Simulation summary

La2Ir4InGe3 (P-4m2) by r2SCAN meta-GGA -> 11 component of the elastic stiffness tensor in Voigt notation 195 GPa, 12 component of the elastic stiffness tensor in Voigt notation 136 GPa, 13 component of the elastic stiffness tensor in Voigt notation 126 GPa, 33 component of the elastic stiffness tensor in Voigt notation 215 GPa, 44 component of the elastic stiffness tensor in Voigt notation 56.8 GPa, 66 component of the elastic stiffness tensor in Voigt notation 49.3 GPa
Zr$_{2}$Pd$_{2}$Sn (#127) by r2SCAN meta-GGA -> 11 component of the elastic stiffness tensor in Voigt notation 206 GPa, 12 component of the elastic stiffness tensor in Voigt notation 110 GPa, 13 component of the elastic stiffness tensor in Voigt notation 121 GPa, 33 component of the elastic stiffness tensor in Voigt notation 173 GPa, 44 component of the elastic stiffness tensor in Voigt notation 57.0 GPa, 66 component of the elastic stiffness tensor in Voigt notation 57.1 GPa
MgZrBi (#129) by r2SCAN meta-GGA -> 11 component of the elastic stiffness tensor in Voigt notation 106 GPa, 12 component of the elastic stiffness tensor in Voigt notation 50.5 GPa, 13 component of the elastic stiffness tensor in Voigt notation 37.4 GPa, 33 component of the elastic stiffness tensor in Voigt notation 138 GPa, 44 component of the elastic stiffness tensor in Voigt notation 32.1 GPa, 66 component of the elastic stiffness tensor in Voigt notation 54.2 GPa
K3CuP2S7 (P21/c) by r²SCAN+rVV10 -> 46 component of the elastic stiffness tensor in Voigt notation -0.1 GPa
Ba$_{6}$RuAu (#148) by r2SCAN meta-GGA -> 15 component of the elastic stiffness tensor in Voigt notation -2.2 GPa
C$_{8}$H$_{10}$F$_{3}$N$_{3}$O$_{3}$ (#2) by r²SCAN+rVV10 -> 11 component of the elastic stiffness tensor in Voigt notation 17.0 GPa, 12 component of the elastic stiffness tensor in Voigt notation 13.3 GPa, 13 component of the elastic stiffness tensor in Voigt notation 12.0 GPa, 22 component of the elastic stiffness tensor in Voigt notation 20.9 GPa, 23 component of the elastic stiffness tensor in Voigt notation 11.3 GPa, 33 component of the elastic stiffness tensor in Voigt notation 20.5 GPa
SnSe$_{5}$ (#12) by r²SCAN+rVV10 -> 11 component of the elastic stiffness tensor in Voigt notation 32.5 GPa, 12 component of the elastic stiffness tensor in Voigt notation 13.8 GPa, 13 component of the elastic stiffness tensor in Voigt notation 15.0 GPa, 22 component of the elastic stiffness tensor in Voigt notation 104 GPa, 23 component of the elastic stiffness tensor in Voigt notation 31.4 GPa, 33 component of the elastic stiffness tensor in Voigt notation 91.8 GPa
CaMg6NiO8 (P4/mmm) by r²SCAN+U -> 11 component of the elastic stiffness tensor in Voigt notation 294 GPa, 12 component of the elastic stiffness tensor in Voigt notation 85.0 GPa, 13 component of the elastic stiffness tensor in Voigt notation 91.2 GPa, 33 component of the elastic stiffness tensor in Voigt notation 306 GPa, 44 component of the elastic stiffness tensor in Voigt notation 128 GPa, 66 component of the elastic stiffness tensor in Voigt notation 124 GPa